First-principles data

SrPbRu$_{2}$O$_{6}$ (space group I$\bar{4}$2m); MACE-MPA-0 (machine-learned potential) (remark: without LO-TO splitting); highest phonon wavenumber at q = 0 (without LO–TO splitting) 557 cm-1
Sn$_{2}$SSe$_{3}$ (space group P3m1), cell parameters taken from W$_{2}$SSe$_{3}$; PBE+D3(BJ); average nearest-neighbour interatomic distance 2.695 angstrom; average distance from the Sn site to its 6 nearest neighbors 2.784 angstrom